Computed values

CaFe2Si2 (I4/mmm) (+1% uniaxial strain along [100]) was studied in r2SCAN, where its V/N equals 15.6 Å³/atom.
Within PET-OMAD-S (machine-learned potential), palladium phosphide (PdP2) (#15) is found to have a bulk elastic modulus of 119 GPa.
Within r2SCAN, Al3P2As (#115) is found to have an a-axis length of 3.919 Å, a unit-cell parameter c of 16.60 Å, a calculated density of 2.837 g/cm³, an average nearest-neighbor distance ⟨dNN⟩ of 2.394 Å, a shortest bond length from Al to its first coordination sphere of 2.379 Å and a maximum first-shell Al–neighbour separation r_max of 2.437 Å.
GaIn2Te2Se (#164) (-1.5% biaxial strain in the (11-20) plane) was studied in r2SCAN+SOC (remark: doubtful), where its density of electronic states g(E) within roughly 0.2 eV on either side of the Fermi level equals 0.391 states/eV per atom.
Within r2SCAN+rVV10, Mg3GeS4 (#121) is found to have a ΔEf of -1.22 eV per atom.
La4Se3O4 (#38) (-1.6% biaxial strain in the (010) plane) was studied in PBEsol, where its frequency of the lowest Γ-point optical mode (negative values denote imaginary frequencies) equals 27.64 cm⁻¹.
Al4CdSb4S (#160) was studied in PBEsol, where its theoretical energy gap equals 0.58 eV.
Within PBEsol, Rb5BrI4 (I4/mmm) is found to have a ΔEf of -1.68 eV per atom.